Computed values

Within r2SCAN+rVV10 on rev-vdW-DF2 geometries, an ordered monolayer of the alkyne C6H10 (R-C≡CH → RCC* + ½ H2, R = butyl) on clean Pt(111) single-crystal surface (4.28 molecules/nm², 2 per cell) (remark: this kind of calculation missed its lab check; such changes were mostly too negative; includes a rearrangement of the surface) is found to have a coating-induced work function change of -2.22 eV.
An O atom (bonded to 2 In and 2 Zn; 2.21 Å from the defect) at interstitial H (charge -1; as a hydroxyl; nearest metals Zn at 2.3 Å, In at 2.6 Å, In at 2.6 Å, Zn at 2.9 Å and In at 3.0 Å) in a-In–Ga–Zn–O with cation ratio In:Ga:Zn = 4:1:1 was studied in LAK on r2SCAN geometries (remark: such values missed their lab check; a learned potential made the glass; it may ionize in a larger cell; metals trap two of the electrons, and in HSE06 such forms are almost never as stable as charge +1), where its C_Q(¹⁷O) equals 1.60 MHz.
Within DD-r2SCAN, the Sc_Si–Mg_Si complex in 4H-carborundum (lowest-energy structure taken separately for each charge) (remark: the spin is unsure; not checked against measurements) is found to have a lowest diagonal component of the elastic dipole tensor in its principal axes, for charge state +1 and a Fermi level at the valence band edge (positive if it swells the crystal) of 15.7 eV, a P2 (principal elastic dipole components ordered P1 ≤ P2 ≤ P3, positive = expansive), q = +1, EF = E_VBM of 29.0 eV and a largest principal value of the elastic dipole tensor in charge state +1 with the Fermi level at the VBM (positive for lattice expansion) of 29.4 eV.
The point defect Nb_Pb in tetragonal lead(II) titanate (P4mm, #99) (Δμi = 0 for all elements, relative to the elemental phases) was studied in DFT-HSE06 (remark: a hybrid suits this metal reservoir poorly; not checked against measurements), where its formation energy ΔEf with the Fermi level at the center of the bandgap equals -2.58 eV, its stable charge state q at midgap EF equals 3 e, its formation energy E_f of the defect with charge +3 for a Fermi level at the top of the valence band equals -7.25 eV, its formation energy E_f of the defect with charge +2 for a Fermi level at the top of the valence band equals -5.53 eV and its formation energy E_f of the defect with charge +1 for a Fermi level at the top of the valence band equals -2.95 eV.
The Mn-N pair (Mn on Mo's site and interstitial N) in Mo (Im-3m) (108-site supercell, 3.52 Å apart, sharing 2 host neighbours, N beside 6 Mo) was studied in PBEsol on rescaled r2SCAN geometries (remark: not checked against measurements; the functionals find different magnetic states; the interaction reaches far, so further shells and periodic images may matter), where its E_bind (> 0 attractive, < 0 repulsive) equals 0.097 eV.
Within rev-vdW-DF2//r2SCAN+rVV10, the reaction O-GaEt2* + O3 → O-GaEt(CH2CH2-OOOH)* (oxidant's insertion; following O-H* + GaEt3 → O-GaEt2* + C2H6; the grafted Ga is bonded to one O and one OH of the surface) on hydroxylated (010) surface of β-Ga2O3 with terminal and bridging OH densities of 5.8 and 5.8 nm⁻², respectively (surface cell area 1.37 nm²) (remark: not checked against measurements; an electron probably moves on adsorption; the surface has already gained unpaired spins) is found to have an E_ads of the unreacted molecule (negative = bound) of -0.94 eV.
A Zn atom (bonded to 4 O; 3.24 Å from the defect) at an O vacancy (charge +2; the missing O was bonded to 2 In and 2 Zn; nearest metals Zn at 2.2 Å, In at 2.5 Å, In at 2.6 Å, Zn at 2.7 Å and Zn at 3.1 Å) in amorphous In-Zn oxide (In:Zn = 1:2) was studied in LAK on r2SCAN geometries (remark: such values missed their lab check; a learned potential made the glass), where its C_Q (e²qQ/h) of ⁶⁷Zn equals -11.6 MHz.
an H-containing As vacancy near the interface of Al2O3 on an In-terminated InAs(001) surface (d = 2.0 Å into InAs, measured from interface 1 (Al2O3 on the upper, cation-terminated (001) face of InAs)) was studied in DFT-r2SCAN (remark: one site in one model; includes a wider rearrangement of the stack; the defect moves or rebonds away from this site; its depth differs with its charge; not checked against measurements), where its binding energy of H relative to a free H atom (positive if bound), charge state +2 before and after binding equals 1.89 eV, its binding energy of H relative to a free H atom (positive if bound), charge state 0 before and after binding equals 2.07 eV and its binding energy of H relative to a free H atom (positive if bound), charge state -1 before and after binding equals 1.85 eV.
Within DFT-HSE06, Li on Zn's site next to Na on Zn's site in wurtzite ZnO (P63mc) (charge -1, spin 1/2, about C1 symmetry, nucleus: O with 2 Zn at 1.99 to 2.01 Å, 1 Li at 2.04 Å and 1 Na at 2.28 Å, with the most spin) is found to have an isotropic ¹⁷O hyperfine constant A_iso of -48.4 MHz, an axial component of the ¹⁷O hyperfine tensor, (A∥ − A_iso)/2 of -125 MHz, a ¹⁷O quadrupolar coupling constant CQ of -14.3 MHz, an EFG asymmetry parameter η of 0.24, a spin density integrated over the atom's Voronoi cell of 0.847 electrons and a spin-up minus spin-down s occupation in the atom's PAW sphere of 0.012 electrons.
An O atom (bonded to 2 In and 2 Ga; 3.63 Å from the defect) at interstitial H (charge -1; as H on metal; nearest metals In at 1.8 Å, In at 2.0 Å, Ga at 3.2 Å, Zn at 3.3 Å and Ga at 3.5 Å) in a-In–Ga–Zn–O with cation ratio In:Ga:Zn = 3:1:1 was studied in LAK on r2SCAN geometries (remark: such values missed their lab check; a learned potential made the glass; usually not the lowest form at this charge), where its C_Q(¹⁷O) equals 1.60 MHz.
Within r2SCAN+rVV10//rev-vdW-DF2, the reaction Al(CH3)2Cl* → Al(CH3)2* + Cl* on Al-terminated RuAl(100) precovered with 3.1 (Cp) per nm² (1.61 nm² cell) (remark: the same calculation in rev-vdW-DF2 missed its lab check on clean surfaces' barriers; the barrier may be far too high, as the top wasn't joined to the reactant; no saddle, as the path falls straight to the products) is found to have an Ea along the proposed path (from the adsorbed reactant) of 0.52 eV.
A C atom (bonded to H and 2 C, and to 2 W of the surface) of intact adsorbed ZrCp(NMe2)3 on uncovered (110) face of tungsten (at a coverage of 0.88/nm²) was studied in PBEsol ΔSCF on r2SCAN+rVV10 geometries (remark: its lab check passed, but had no case like this; partly dissociated, with a bond stretched by over 18%), where its EB(C 1s) (EF = 0, calibrated to one experimental line) equals 284.77 eV.
Within HSE06 on r2SCAN geometries, an In atom (neighbours O at 2.03, 2.05, 2.11 and 2.12 Å; nearest metal Zn at 3.15 Å; 2.53 Å from the defect) at interstitial H (charge +1; as a hydroxyl; nearest metals In at 2.5 Å, In at 2.7 Å, In at 2.8 Å, Zn at 2.9 Å and Zn at 3.1 Å) in a-In–Ga–Zn–O with cation ratio In:Ga:Zn = 2:1:3 (remark: such values missed their lab check, which had only other elements; a learned potential made the glass) is found to have an indium-115 quadrupolar coupling C_Q of -172 MHz and an EFG asymmetry parameter η of 0.63.
Within DFT-HSE06, Au on Si's site in zinc-blende SiGe (F-43m) (an ordered alloy, charge 0, spin 1/2, about Cs symmetry, nucleus: Si with 4 Ge at 2.40 to 2.42 Å, 4.5 Å from the atom with the most spin, mean of 2 alike) (remark: not the lowest state that a search found; the ground state is unsure; sensitive to the k-mesh; the isotropic part lacks core polarization) is found to have a ²⁹Si a_iso of -11.1 MHz and a ²⁹Si anisotropic hyperfine parameter b (with A∥ = a + 2b) of -1.95 MHz.
Within RPBE//r2SCAN+rVV10, the reaction O-H* + O-BCl2* → (O)2BCl* + HCl (later ligand exchange; following O-H* + BCl3 → O-BCl2* + HCl; the grafted B is bonded to two O of the surface) on hydroxylated m-HfO2(001) surface with 7.6 nm⁻² of bridging OH (1.06 nm² surface cell) (remark: not checked against measurements; the initial surface has a lower form) is found to have a reaction energy to the separated products of 0.60 eV and a ΔE_rxn,sep at the best site found of 0.29 eV.
Within optB88-vdW//rev-vdW-DF2, the reaction Rh(Me-amd)(CO)2* + O* → Rh(CH3NC(CH3)NCH2)(CO)2* + OH* on Rh(111) precovered with 10.2 O per nm² (1.57 nm² cell, Me-amd: N,N'-dimethylacetamidinate) (remark: the same calculation in rev-vdW-DF2 missed its lab check on clean surfaces' barriers; the barrier may be too high, as the path starts above the reactants' lowest state) is found to have a transition-state energy relative to the separately adsorbed reactants of 1.18 eV.
Within DFT-HSE06, nitrogen substituting for oxygen near the interface of amorphous HfO2 on amorphous InGa3Zn2O8 (1.1 Å from interface 1 in a-HfO2, coordinated by 3 Hf) (remark: one site in one model; a metastable level; includes a wider rearrangement of the stack; not converged with the cell's size; this method missed its lab check; includes rebonding) is found to have a ΔQ = (Σ mi ΔR_i²)^½ between charge states +1 and 0 of 19.5 amu^½ Å.
Within optB86b-vdW on r2SCAN geometries, Ir migration by the vacancy mechanism in TiSi2 (Cmcm) (on Si's site, paired with a vacancy of Si, axes a < c < b, rich limits set by the pure elements or spontaneous vacancies, ignoring other compounds) (remark: the same calculation in r2SCAN missed its lab check; diffusion in real samples may be far faster) is found to have a diffusion activation energy at the equilibrium vacancy concentration under Ti-rich conditions of 1.32 eV and a diffusion activation energy at the equilibrium vacancy concentration under Si-rich conditions of 2.16 eV.
Within r2SCAN on r2SCAN+rVV10 geometries, a surface Al atom (bonded to 5 O, and to O of the adsorbate; 1.7 Å below the adsorbate-free surface's top heavy atom) beside intact adsorbed MeOH on hydroxylated α-Al2O3(1-102), with 4.1 terminal OH and 4.1 bridging OH per nm² (coverage 0.82 per nm²) is found to have a ground-state partial charge on Al from Bader analysis of 2.51 e and an Al Bader charge (core-hole state, incl. hole charge) of 2.97 e.
Within rev-vdW-DF2, the reaction CCCHCHCO* → CHCHCC* + CO* on Ir(100) is found to have a carbon–carbon distance in the transition structure (bond being broken) of 1.73 angstrom, a transition-state imaginary-mode wavenumber with immobile slab atoms, sign dropped of 341 cm^-1, a net QTAIM charge on the adsorbate in the transition state of -0.73 e and a ZPE correction to the forward barrier of -0.06 eV.
Ga on Mg's site next to Na on Mg's site in MgO (Fm-3m) (charge -1, spin 1/2, about C2v symmetry, nucleus: Na with 6 O at 2.21 to 2.23 Å, part of the defect, 2.89 Å from the atom with the most spin) was studied in DD-PBE0 on HSE06 geometries (remark: this charge is never the stable one), where its ²³Na quadrupolar coupling constant CQ equals 0.48 MHz and its spin density integrated over the atom's Voronoi cell equals 0.001 electrons.
gaseous Co(CH3O)Cl was studied in ωB97X-D3(BJ), where its total dipole moment equals 2.95 D.
Within rev-vdW-DF2, an ordered monolayer of the phosphonic acid C11H23O3P (R-PO(OH)2 → RPO3H* + H*, R = undec-10-enyl, H* on a surface anion) on pristine (101) face of TiO2 in the anatase structure (3.45 molecules/nm², 2 per cell) (remark: this kind of calculation missed its lab check; such tilts were far too large) is found to have an average chain tilt angle with respect to the surface normal of 50.5 °.
Within HSE06 at r2SCAN's lattice, the H_i–P_Si complex in zircon (ZrSiO4) (charge -2, C1 symmetry, local vibrational mode: the 2nd highest of 2, a bend or wag of H across its bond to P) (remark: the structure may be metastable in r2SCAN) is found to have a harmonic frequency of 1523 cm^-1.
Mg in place of Cu at a Σ5 symmetric tilt grain boundary in FCC Cu (boundary plane (210), tilt axis [001]) (0 K tensile test normal to the grain boundary with no lateral cell relaxation, one Mg atom for every 0.14 nm² of boundary, 30-site bicrystal model measuring 3.6 Å in its narrowest direction with a boundary every 12 Å) was studied in DFT-r2SCAN, where its mean lateral stress at the highest normal stress, tension positive equals 7.9 GPa and its shear stress on the boundary plane at the highest normal stress equals 0.0 GPa.
The reaction O-VCl3* + NH3 → O-VCl2(NH2)* + HCl (co-reactant's ligand exchange; following O-H* + VCl4 → O-VCl3* + HCl; the grafted V is bonded to one O and one OH of the surface) on α-cristobalite SiO2(101) with 4.9 single Si-OH groups per nm² (surface cell area 1.63 nm²) was studied in transition-state theory on HSE06-D3(BJ)//r2SCAN+rVV10 with a CCSD(T) cluster correction (remark: r2SCAN+rVV10 missed its lab check on barriers; a lower path may exist), where its base-10 logarithm of the per-site rate (s⁻¹, per free site) of barrier crossing from the gas at 1 Torr and 400 °C equals -1.5, its log10 k (s⁻¹) for barrier crossing from the adsorbed state, 100 °C equals -10.3, its log10 k (s⁻¹) for barrier crossing from the adsorbed state, 200 °C equals -5.6, its log10 k (s⁻¹) for barrier crossing from the adsorbed state, 300 °C equals -2.5 and its log10 k (s⁻¹) for barrier crossing from the adsorbed state, 400 °C equals -0.3.
Within B3LYP-D4/C-PCM, Si–Si bond breaking by F⁻ attack on SiH(SiH3)2-SiH3 in water (cluster model for Si) (2 additional explicit H₂O, etchant at 1 mol L⁻¹, associative reaction path) (remark: this method missed its lab check) is found to have a G(top) − G(bottom) at 25 °C for the two points that set the ωB97M-V barrier of 122.8 kJ mol⁻¹.
gaseous VEt4 (name: tetraethylvanadium) was studied in r2SCAN-D4//ωB97X-D3(BJ) (remark: not checked against measurements), where its vertical ionization energy equals 6.47 eV, its adiabatic ionisation potential (AIP) for forming the rearranged cation equals 5.80 eV, its EA_vert equals 0.72 eV, its EA_ad equals 1.18 eV and its first VDE of the corresponding monoanion equals 1.49 eV.
Within PBEsol on HSE06 geometries, the La_Zr–Hf_Zr complex in monoclinic zirconium(IV) oxide (P21/c, #14) (charge 0, spin 1/2, about C1 symmetry, nucleus: Zr with 7 O at 2.04 to 2.25 Å, 3.19 Å from the atom with the most spin) (remark: a lower, rearranged state exists; the isotropic part lacks core polarization) is found to have an axial hyperfine parameter b of ⁹¹Zr (defined by A∥ = a + 2b) of 0.09 MHz.
Within r2SCAN+rVV10, a single Rh adatom on Re(0001) is found to have a nearest Re neighbor distance at the minimum-energy binding site of 2.46 angstrom, a zad − z_top(clean) at the lowest-energy site of 1.89 angstrom, a Bader charge in the ground-state adsorption site of -0.40 e, an absolute Hirshfeld spin moment of the adatom at its most stable site of 0.00 Bohr magnetons and an energy in the hcp hollow less that in the fcc hollow of -0.513 eV.
an O vacancy near the interface of Al2O3 on Ge(001) (0.6 Å into the amorphous Al2O3 from interface 2, the lower (001) face of Ge against Al2O3, at a site bonded to 1 Al + 2 Ge, Fermi level at the VBM of Ge, against O2 molecules) was studied in HISS (remark: one site in one model; includes a wider rearrangement of the stack; not converged with the cell's size; not checked against measurements), where its defect formation energy in charge state -2 equals 6.14 eV.
The Ti_Al–Si_Al complex in wurtzite aluminium nitride (charge +1, spin 1/2, about C1 symmetry, nucleus: Al with 4 N at 1.87 to 1.95 Å, 3.17 Å from the atom with the most spin) was studied in r2SCAN on HSE06 geometries (remark: the isotropic part lacks core polarization), where its isotropic component of the aluminum-27 hyperfine interaction equals 14.0 MHz and its b(²⁷Al) = (A∥ − A_iso)/2 equals 1.25 MHz.